Relaxed structures from a DFT study of one CO molecule on free-standing monolayer h-BN with a 13-atom hole (the three rings about one B) whose 9 rim atoms each carry one H

They can include metastable forms, forms that only their symmetry keeps from distorting, and reference structures, such as a clean host or a free molecule. Many lattices were held, and may come from another functional. Learned potentials proposed many of the starting structures, and made any amorphous part.

A sheet (41 B, 1 C, 9 H, 42 N and 1 O atoms), relaxed in r2SCAN+rVV10:
94
Lattice="14.9898 8.6544 0 -14.9898 8.6544 0 0 0 14" pbc="T T F"
H 2.771 1.599 6.298
B 3.793 2.191 6.48
H 1.25 2.663 6.459
N 1.247 3.668 6.527
H -12.064 8.411 6.542
H -1.251 2.651 6.636
N 3.762 3.614 6.571
B 0 4.347 6.643
B 2.5 4.338 6.586
N -11.196 7.905 6.608
B -9.986 8.654 6.638
N -9.981 10.107 6.597
N -1.248 3.657 6.685
B 5.006 4.337 6.716
N 0 5.788 6.739
N 2.502 5.779 6.695
B -11.229 6.485 6.716
N -8.737 7.934 6.74
B -8.732 10.824 6.731
H 1.667 14.903 6.717
N 6.25 3.61 6.778
B -2.495 4.324 6.837
N -9.98 5.763 6.799
N 4.999 5.776 6.798
B -8.738 6.49 6.801
B -1.25 6.496 6.832
B 1.25 6.5 6.753
B 3.748 6.497 6.778
N 1.249 7.941 6.84
B -7.492 8.654 6.805
N -7.491 10.098 6.815
N 2.541 14.404 6.759
B -7.495 4.327 6.935
B 7.494 4.329 6.922
N -7.49 5.768 6.873
N -4.996 5.768 6.913
N -2.499 5.77 6.864
B -6.244 6.49 6.884
B -3.746 6.49 6.906
B 6.243 6.494 6.919
N -6.244 7.933 6.869
N -3.748 7.932 6.932
N -1.251 7.937 6.902
N 3.747 7.938 6.853
B -4.996 8.654 6.923
B -0.001 8.656 6.908
B 2.498 8.659 6.868
B 4.995 8.657 6.923
N 2.496 10.1 6.915
N 4.995 10.099 6.947
B -6.246 10.817 6.925
B 3.746 10.822 6.924
N 3.746 12.262 6.901
N 6.247 12.259 6.937
B 2.496 12.987 6.883
B 4.999 12.981 6.878
N -6.246 3.605 6.996
N -3.749 3.597 6.961
B -4.999 4.327 6.958
N 7.487 5.769 6.989
N 6.243 7.935 6.967
B -2.5 8.655 6.958
N -4.998 10.095 6.967
N -2.501 10.095 7.038
N -0.003 10.099 6.985
B 1.247 10.816 6.963
B 6.244 10.819 6.98
N -6.252 12.256 6.991
N 1.239 12.263 6.985
B 8.731 6.486 7.133
B 7.49 8.654 7.061
N 7.491 10.098 7.052
B -3.752 10.816 7.054
B -1.253 10.813 7.07
B 8.738 10.819 7.078
B 11.215 10.831 7.105
B -5.008 12.974 7.132
B -0.004 12.95 7.125
O 0.453 0.356 7.163
H -2.736 1.579 7.158
N 9.966 5.755 7.228
N 8.732 7.932 7.163
N 9.992 10.101 7.184
N -3.756 12.252 7.159
N -1.248 12.256 7.187
H -0.003 14.148 7.189
B 9.982 8.649 7.286
B -2.51 12.976 7.286
B 11.207 6.471 7.415
N 11.171 7.895 7.486
N -2.568 14.382 7.489
H 12.04 8.391 7.608
H -1.705 14.887 7.613
C -0.362 17.085 7.702

A sheet (41 B, 1 C, 9 H, 42 N and 1 O atoms), relaxed in r2SCAN+rVV10:
94
Lattice="14.9898 8.6544 0 -14.9898 8.6544 0 0 0 14" pbc="T T F"
H 2.766 1.6 6.199
B 3.79 2.189 6.386
H -12.063 8.409 6.398
H 1.251 2.654 6.466
N 3.759 3.61 6.501
N 1.245 3.66 6.516
B 2.498 4.333 6.54
N -11.195 7.902 6.457
B -9.987 8.651 6.503
N -9.983 10.105 6.481
H -1.252 2.647 6.625
B 0 4.342 6.616
B 5.004 4.334 6.63
N 2.5 5.775 6.635
B -11.228 6.482 6.563
N -8.737 7.932 6.605
B -8.734 10.821 6.617
N 2.542 14.4 6.599
H 1.668 14.899 6.55
N 6.248 3.608 6.674
N -1.247 3.654 6.66
N -9.98 5.761 6.654
N -7.491 5.767 6.745
N -0.001 5.785 6.687
N 4.997 5.772 6.712
B -8.738 6.488 6.664
B 1.249 6.497 6.69
B 3.747 6.494 6.699
N -6.245 7.932 6.746
B -7.492 8.652 6.677
N -7.492 10.096 6.692
B 2.497 12.985 6.735
B 4.999 12.979 6.739
B -7.497 4.327 6.809
B -2.496 4.324 6.775
B 7.494 4.327 6.805
N -4.997 5.768 6.806
N -2.5 5.769 6.786
B -6.245 6.489 6.765
B -3.747 6.489 6.807
B -1.25 6.494 6.759
B 6.242 6.491 6.813
N -3.749 7.931 6.823
N -1.251 7.936 6.81
N 1.248 7.938 6.758
N 3.746 7.935 6.761
B -4.997 8.653 6.803
B -2.5 8.654 6.848
B -0.002 8.654 6.81
B 2.497 8.656 6.773
B 4.994 8.655 6.815
N -4.998 10.094 6.84
N 2.496 10.098 6.802
N 4.994 10.097 6.829
B -6.247 10.815 6.799
B 1.247 10.814 6.837
B 3.746 10.82 6.801
N 1.24 12.262 6.839
N 3.746 12.26 6.764
N 6.247 12.258 6.805
N -3.752 3.598 6.874
B -5.002 4.328 6.854
N 7.486 5.767 6.871
N 6.242 7.933 6.855
B 7.49 8.652 6.935
N -2.501 10.094 6.91
N -0.003 10.097 6.865
N 7.49 10.096 6.923
B -3.752 10.816 6.92
B -1.253 10.812 6.934
B 6.243 10.817 6.853
N -6.252 12.255 6.862
N 8.742 12.259 6.878
B 8.731 6.485 6.997
N 8.732 7.931 7.026
B 8.736 10.819 6.952
B 11.212 10.832 7.001
N -3.755 12.253 7.01
N -1.248 12.256 7.026
B -5.008 12.974 6.988
B -0.004 12.95 6.962
H -0.002 14.148 7.01
H -2.74 1.581 7.065
N 9.967 5.755 7.076
B 9.983 8.648 7.134
N 9.989 10.101 7.053
B -2.509 12.978 7.114
B 11.211 6.472 7.233
N 11.178 7.895 7.299
N -2.562 14.387 7.287
H 12.05 8.39 7.398
H -1.698 14.895 7.386
O -14.35 9.017 7.623
C -0.323 17.097 7.801

A sheet (41 B, 9 H and 42 N atoms), relaxed in r2SCAN+rVV10:
92
Lattice="14.9898 8.6544 0 -14.9898 8.6544 0 0 0 14" pbc="T T F"
H 2.751 1.589 6.534
B 3.784 2.185 6.648
H -12.066 8.405 6.616
H 1.246 2.655 6.671
N 3.756 3.607 6.722
N 1.244 3.661 6.716
B 2.496 4.332 6.745
N -11.196 7.9 6.668
B -9.989 8.65 6.716
N -9.987 10.104 6.708
H -1.25 2.649 6.812
N -1.248 3.656 6.833
B -0.002 4.344 6.797
B 5.003 4.333 6.822
N 2.499 5.775 6.818
B -8.739 6.487 6.84
N -8.738 7.932 6.797
B -8.736 10.821 6.814
N 2.542 14.4 6.781
N 5.01 14.414 6.827
H 1.669 14.901 6.752
B 3.762 15.134 6.753
N 6.247 3.607 6.861
B -2.497 4.326 6.934
N -7.491 5.767 6.907
N -2.501 5.771 6.944
N -0.002 5.786 6.857
N 4.997 5.772 6.883
B -6.245 6.49 6.928
B -1.252 6.495 6.921
B 1.249 6.497 6.861
B 3.746 6.493 6.871
N -6.245 7.932 6.916
N 1.249 7.938 6.917
N 3.746 7.934 6.919
B -7.493 8.653 6.86
B 2.498 8.656 6.929
N -7.493 10.096 6.875
N 3.747 12.258 6.918
B 2.498 12.984 6.898
B 4.999 12.978 6.897
N -3.753 3.6 7.021
B -5.002 4.329 7.003
B 7.494 4.327 6.975
N -4.998 5.769 6.963
N 7.488 5.767 7.03
B -3.748 6.49 6.965
B 6.243 6.491 6.974
N -3.749 7.932 6.982
N -1.252 7.937 6.967
N 6.243 7.933 7.007
B -4.998 8.653 6.967
B -2.501 8.654 7.005
B -0.002 8.654 6.967
B 4.995 8.654 6.966
N -4.998 10.095 7.005
N -0.002 10.097 7.018
N 2.496 10.097 6.953
N 4.994 10.096 6.973
B -6.247 10.816 6.97
B 1.248 10.813 6.989
B 3.746 10.819 6.95
B 6.244 10.816 6.997
N -6.252 12.255 7.028
N 1.241 12.259 6.994
N 6.247 12.257 6.954
N 8.742 12.259 7.022
B 7.493 12.981 6.96
B 8.733 6.486 7.142
B 7.49 8.652 7.078
N -2.501 10.094 7.063
N 7.491 10.096 7.063
B -3.752 10.816 7.076
B -1.252 10.811 7.083
B 8.736 10.819 7.088
B 11.212 10.834 7.135
B -0.002 12.949 7.107
B -5.006 12.975 7.14
H -2.741 1.584 7.193
N 9.971 5.757 7.215
N 8.734 7.931 7.163
N 9.989 10.102 7.18
N -3.754 12.253 7.159
N -1.247 12.256 7.167
B -2.506 12.978 7.246
H 0.001 14.146 7.154
B 11.216 6.476 7.345
B 9.985 8.649 7.253
N 11.184 7.899 7.395
N -2.557 14.391 7.392
H 12.053 8.404 7.466
H -1.685 14.891 7.461
